Compound & Case & Functional & Remark & Shift of the onset of the O K-edge absorption (relative to the same atom without the defect) [eV] & Shift of the centroid of the O K-edge absorption (relative to the same atom without the defect) [eV] \\
\hline
amorphous InGaZnO4 of low density (4.75 g/cm³) & O atom (neighbours Ga at 1.83 Å (which has 4 O), Zn at 1.98 Å (4 O), In at 2.18 Å (3 O); 3.72 Å from the defect) at an O vacancy (charge 0; the missing O was bonded to 3 In; nearest metals In at 1.9 Å, In at 2.0 Å, In at 3.0 Å, Zn at 3.3 Å and In at 3.6 Å) & r²SCAN with half a core hole & such values missed their lab check; a learned potential made the glass & -0.36 & -0.14 \\